First-principles data

BeLiAs (space group P$\bar{6}$m2) by LDA (VWN)+SOC → density of states within about 0.2 eV of the Fermi level 0.197 states/eV per atom, mean Fermi velocity 11.41 10⁵ m/s
9R Cu by LDA → density of states within about 0.2 eV of the Fermi level 0.290 states/eV per atom, mean Fermi velocity 10.46 10⁵ m/s
Cu$_{2}$YMg (space group Fm$\bar{3}$m) by PBEsol → density of states within about 0.2 eV of the Fermi level 0.802 states/eV per atom, mean Fermi velocity 4.599 10⁵ m/s, shear modulus (Hill average) 24.94 GPa, Young's modulus (Hill average) 67.59 GPa, elastic constant C11 110.5 GPa, elastic constant C12 61.45 GPa
RhIr$_{2}$Fe (space group I$\bar{4}$m2), at a pressure of 2 GPa by PBEsol → density of states within about 0.2 eV of the Fermi level 1.073 states/eV per atom, mean Fermi velocity 3.631 10⁵ m/s, spin polarisation near the Fermi level 2.79 %, largest spin moment on one atom 2.469 μB
LaRh2Si2N (space group I4/mmm), +1.5% biaxial strain in the (100) plane by HISS → density of states within about 0.2 eV of the Fermi level 0.249 states/eV per atom, energy relative to the unstrained cell 6.732 meV/atom, mean in-plane stress, positive in tension 4.560 GPa
Pb$_{2}$Sc$_{3}$ (space group R$\bar{3}$m) by LDA → density of states within about 0.2 eV of the Fermi level 1.268 states/eV per atom
Ga$_{2}$PtRuTi$_{2}$ (space group P$\bar{6}$m2) by LDA (VWN) → density of states within about 0.2 eV of the Fermi level 0.590 states/eV per atom
GaIrV (space group I4mm) by HSE03 → density of states within about 0.2 eV of the Fermi level 0.554 states/eV per atom, mean Fermi velocity 4.120 10⁵ m/s
InPd (space group P6$_{3}$/mmc), lattice parameters set to AuIn values by MS2 → density of states within about 0.2 eV of the Fermi level 0.394 states/eV per atom, mean Fermi velocity 8.416 10⁵ m/s
Ru5Rh3 (space group Amm2) by PBEsol → density of states within about 0.2 eV of the Fermi level 0.984 states/eV per atom, shear modulus (Hill average) 170.3 GPa, Young's modulus (Hill average) 435.9 GPa, Poisson's ratio (Hill average) 0.280, longitudinal speed of sound in a polycrystal 6.641 km/s, transverse speed of sound in a polycrystal 3.671 km/s
TaBaO$_{3}$ (space group Pm$\bar{3}$m) by vdW-DF-cx → density of states within about 0.2 eV of the Fermi level 0.230 states/eV per atom
Pd$_{5}$CuAs (space group P4/mmm) by HSE06 → density of states within about 0.2 eV of the Fermi level 0.303 states/eV per atom
Rh$_{2}$FeTi$_{3}$ (space group P4/mmm) by PBEsol (remark: doubtful) → density of states within about 0.2 eV of the Fermi level 0.899 states/eV per atom
Ag$_{2}$PdTi$_{3}$ (space group P4/mmm) by r²SCAN+SOC → density of states within about 0.2 eV of the Fermi level 0.853 states/eV per atom, largest spin moment on one atom 0.783 μB, largest orbital moment on one atom, in size 0.012 μB
Ti2AlN (space group R3m) by r2SCAN → density of states within about 0.2 eV of the Fermi level 0.440 states/eV per atom, mean Fermi velocity 3.799 10⁵ m/s, Drude plasma energy (mean over directions) 3.867 eV, Drude plasma energy (in the basal plane) 4.267 eV, Drude plasma energy (along c) 2.904 eV, resistivity times mean free path, ρλ (mean over directions) 14.33 10⁻¹⁶ Ω m²
InHBrI (space group R3m) by LDA → density of states within about 0.2 eV of the Fermi level 0.616 states/eV per atom, mean Fermi velocity 3.741 10⁵ m/s, elastic constant C11 15.55 GPa, elastic constant C12 96.61 GPa, elastic constant C13 19.30 GPa, elastic constant C33 36.75 GPa
IrTlTe$_{2}$ (space group P$\bar{3}$m1) by SG4 → density of states within about 0.2 eV of the Fermi level 0.280 states/eV per atom, mean Fermi velocity 4.914 10⁵ m/s, shear modulus (Hill average) 23.38 GPa, Young's modulus (Hill average) 61.67 GPa, elastic constant C11 101.2 GPa, elastic constant C12 50.48 GPa
Co$_{3}$Fe$_{2}$Ge (space group P$\bar{3}$m1) by PBEsol → density of states within about 0.2 eV of the Fermi level 0.863 states/eV per atom, spin polarisation near the Fermi level -57.12 %, largest spin moment on one atom 2.771 μB
Ni$_{5}$Ta (space group F$\bar{4}$3m), -2.4% uniaxial deformation along [111] by MVS → density of states within about 0.2 eV of the Fermi level 0.745 states/eV per atom
Rh$_{3}$Zr$_{2}$Y (space group P4/mmm) by HISS+SOC (remark: doubtful) → density of states within about 0.2 eV of the Fermi level 0.495 states/eV per atom
ZrMoN (space group P4/nmm) by BLYP → density of states within about 0.2 eV of the Fermi level 0.443 states/eV per atom
Ru$_{2}$V (space group Immm) by PBEsol → density of states within about 0.2 eV of the Fermi level 1.378 states/eV per atom, mean Fermi velocity 3.404 10⁵ m/s, shear modulus (Hill average) 103.4 GPa, Young's modulus (Hill average) 277.3 GPa, Poisson's ratio (Hill average) 0.341, longitudinal speed of sound in a polycrystal 6.379 km/s
L12 TiAl3 (space group Pm-3m), -0.5% uniaxial strain along [110] by revTPSS → density of states within about 0.2 eV of the Fermi level 0.579 states/eV per atom, mean Fermi velocity 5.232 10⁵ m/s, energy relative to the unstrained cell 0.362 meV/atom, uniaxial stress, positive in tension -1.046 GPa
AgPdCa$_{2}$P$_{2}$ (space group P$\bar{6}$m2) by PBEsol → density of states within about 0.2 eV of the Fermi level 0.274 states/eV per atom, shear modulus (Hill average) 35.75 GPa, Young's modulus (Hill average) 93.16 GPa, elastic constant C11 168.1 GPa, elastic constant C12 100.0 GPa, elastic constant C13 36.34 GPa
CaSrBa$_{2}$ (space group P4mm) by AM05 → density of states within about 0.2 eV of the Fermi level 1.093 states/eV per atom, mean Fermi velocity 2.561 10⁵ m/s, Drude plasma energy (mean over directions) 2.065 eV, Drude plasma energy (in the basal plane) 2.036 eV, resistivity times mean free path, ρλ (mean over directions) 35.38 10⁻¹⁶ Ω m², resistivity times mean free path, ρλ (in the basal plane) 35.53 10⁻¹⁶ Ω m²
hcp Au (space group P6$_{3}$/mmc) by HSE12s → density of states within about 0.2 eV of the Fermi level 0.243 states/eV per atom, mean Fermi velocity 15.75 10⁵ m/s
Mo$_{2}$ZrHf (space group P4/mmm), lattice parameters set to HfTaMo$_{2}$ values by HSE06 → density of states within about 0.2 eV of the Fermi level 1.313 states/eV per atom, mean Fermi velocity 4.817 10⁵ m/s
C40 VSi$_{2}$, -2.4% uniaxial deformation along [11$\bar{2}$0] by PBEsol → density of states within about 0.2 eV of the Fermi level 0.594 states/eV per atom, energy relative to the unstrained cell 9.077 meV/atom, uniaxial stress, positive in tension -9.855 GPa
WPbF$_{6}$ (space group P312) by SCAN+rVV10 → density of states within about 0.2 eV of the Fermi level 1.620 states/eV per atom
Al$_{2}$Ir$_{5}$La (space group I4/mmm), lattice parameters set to LaPt$_{5}$Al$_{2}$ values by PBEsol → density of states within about 0.2 eV of the Fermi level 0.709 states/eV per atom
Ta4Mo (space group R-3m) by r²SCAN+rVV10 → density of states within about 0.2 eV of the Fermi level 1.000 states/eV per atom
ScZrY$_{2}$P$_{2}$ (space group Immm), under biaxial strain of -1.6% in the (001) plane by PBEsol → density of states within about 0.2 eV of the Fermi level 1.018 states/eV per atom, energy relative to the unstrained cell 6.561 meV/atom, mean in-plane stress, positive in tension -3.436 GPa